At the transition-state theory on HSE06-D3(BJ)//r2SCAN+rVV10 level, (tert-butyl)phosphine adsorbed on bare Si0.5Ge0.5(100), with buckled dimers (p(2×2)) (1.22 nm² cell, gas at 10 Pa) (remark: not checked against measurements; one random arrangement of the alloy) shows a log10 of the equilibrium fractional coverage by the intact molecule at 250 °C, ignoring reactions of 0.0.

At the r2SCAN level, a Ga atom (bonded to 4 O at 1.82 to 1.87 Å) (the lower in coupling of 2 such) in low-density a-InGaZnO₄ (ρ = 4.75 g/cm³) (defect-free, quenched sample 3) (remark: such values missed their lab check; a learned potential made the glass) shows a ⁷¹Ga quadrupolar coupling constant C_Q of 8.7 MHz and a quadrupolar asymmetry of 0.85.

According to ωB97M-V/C-PCM//B3LYP-D4, Si–Si bond cleavage by water in the presence of aqueous F⁻ in the Si model cluster SiH₂(SiH₃)-SiH₃ (3 further explicit waters, etchant at 1 mol/L, direct path with no adduct) (remark: this method missed its lab check; rough, as its top isn't a saddle) has a maximum Gibbs energy rise from the reactants or any minimum to a later transition state at 25 °C of 100.8 kJ/mol and a log10 of the Eyring rate constant per bond (s⁻¹) at 25 °C and 1 M etchant of -4.9.

At the HSE06 (partly with r2SCAN force constants) + T-matrix and Boltzmann transport level, the point defect Te_Si in diamond cubic Si (charge +1, 1 unpaired electron, no free-carrier scattering, 1e20 defects/cm³) (remark: the same calculation in r2SCAN missed its lab check on dopants that give free carriers; leaves out scattering by the defect's spin or reorientation; from a small supercell, whose images affect the defect strongly) shows an average inverse phonon lifetime due to defects at 1 THz of 0.63 ns⁻¹, an average inverse phonon lifetime due to defects at 1.5 THz of 5.2 ns⁻¹, an average inverse phonon lifetime due to defects at 2 THz of 55 ns⁻¹, an average inverse phonon lifetime due to defects at 3 THz of 130 ns⁻¹, an average inverse phonon lifetime due to defects at 4 THz of 110 ns⁻¹ and an average inverse phonon lifetime due to defects at 6 THz of 110 ns⁻¹.

According to r2SCAN, a Ge vacancy near the pseudomorphic Si₀.₇₅Ge₀.₂₅/Si(001) interface (0.7 Å into the Si0.75Ge0.25 from interface 1, at a site bonded to 4 Si, Fermi level at the VBM of Si0.75Ge0.25, against Ge) (remark: one site in one model; a nearby site is lower; a lower state of another sort isn't counted; not checked against measurements) has a ΔHf (q = +2) of 4.21 eV, a ΔHf (q = +1) of 3.96 eV and a ΔHf (q = 0) of 3.74 eV.

According to r2SCAN, V_O defect in amorphous In-Ga-Zn oxide, In/Ga/Zn = 4/1/1 (mean over sites) (remark: a learned potential made the glass; probably too shallow; leaves out levels buried in the valence band, so may be too shallow; some of its traps are shallow in r2SCAN, and may ionise in a larger cell) has an EKS − E_CBM for the filled defect level, q = 0 of -0.48 eV.

According to rev-vdW-DF2, the band of the antisymmetric Si-H stretch of SiH2 bonded to I and O (one mode per cell) at the reacting site before the step O-SiH2I* + H2O → O-SiH2(OH)* + HI (earlier: SiH2I2 binds at O-H and loses I as HI) on Q³ α-cristobalite SiO₂(101) surface (4.9 SiOH nm⁻²) (1.6 nm² cell) (remark: not checked against measurements) has an IR intensity per cell with the field normal to the surface of 10 km/mol.

According to ωB97M-V//ωB97X-D3(BJ), the gas-phase dissociative ionization e⁻ + SiH3(nPr) → SiH2(nPr) + H⁺ + 2 e⁻ (remark: not checked against measurements) has a thermodynamic energy threshold E_thr at 0 K of 17.41 eV.

At the harmonic transition-state theory on r2SCAN+rVV10//rev-vdW-DF2 level, the reaction Ni(tmeda)Cl* → NiCl* + tmeda* on Ni/Si-terminated NiSi(111) (tmeda: tetramethylethylenediamine) (remark: the same calculation in rev-vdW-DF2 missed its lab check on barriers) shows a log10 k_fwd (s⁻¹) at 200 °C of 7.2, a log10 k_fwd (s⁻¹) at 300 °C of 8.4, a log10 k_fwd (s⁻¹) at 400 °C of 9.2 and a log10 of the backward rate constant in site⁻¹ s⁻¹ at 300 °C and unit coverages of 6.6.

According to r2SCAN+rVV10//rev-vdW-DF2, the reaction CH* → C* + H* on Si-terminated Mo3Si(110) (remark: not checked against measurements) has a ΔrE for separately adsorbed species of 1.06 eV.

According to rev-vdW-DF2, the clean GaN(10-10) surface with an adsorbed W_2 cluster (unreacted with the surface) (remark: the same calculation in r2SCAN+rVV10 missed its lab check; rests on an intact structure that is metastable against reacting with the surface) has an energy of the heaped or upright form less the flat-lying form of 2.38 eV.

According to r2SCAN, interstitial hydrogen near the interface between Si₃N₄ and Si(001) (8.5 Å into the Si from interface 1, bonded to 2 Si at charge +1, bonded to 1 Si at charge -1, Fermi level at the VBM of Si, against H2 molecules) (remark: one site in one model; not checked against measurements) has a ΔHf (q = +1) of 0.96 eV, a ΔHf (q = 0) of 1.60 eV and a ΔHf (q = -1) of 2.19 eV.

At the HISS level, Cl on O's site in amorphous In-Ga-Zn oxide (In:Ga:Zn = 2:3:1) (mean over sites) (remark: a learned potential made the glass; not checked against measurements; the sites that gave a value needn't be typical) shows an incorporation energy of ½Cl₂ into the O vacancy (initial charge 0, final charge +1, Fermi energy at the CBM, negative if exothermic) of -1.27 eV and an incorporation energy of ½Cl₂ into the O vacancy (initial charge +2, final charge +1, Fermi energy at the CBM, negative if exothermic) of -2.41 eV.

According to RPBE//rev-vdW-DF2, the reaction C2H2* → 2 CH* on Rh(111) precovered with 15.9 Si per nm² (1.01 nm² cell) (remark: the clean surface's value is doubtful) has an ETS(covered) − ETS(clean), both relative to the gas phase of 0.95 eV.

According to transition-state theory on r2SCAN+rVV10, the reaction SiH3(NiPr2) → C6H16NSi* + H* (by C-H scission; SiH3(NiPr2) = (diisopropylamino)silane) on Mo(110) (clean surface) (1.12 nm² cell, gas at 10 Pa) (remark: this method missed its lab check on sticking probabilities; with estimated vibrations) has a log10 of the attempt frequency for reaction from the adsorbed state in s⁻¹ at 250 °C of 12.9 and a common logarithm of the forward reaction rate coefficient (per second, from the adsorbed state) at 250 °C of 6.3.

At the r2SCAN-D4//PBE0-D3(BJ) level, the gas-phase reaction Ir(allyl)(CO)3 → Ir(allyl)(CO)2 + CO (remark: not checked against measurements) shows an enthalpy of bond dissociation at 298 K of 93.0 kJ/mol.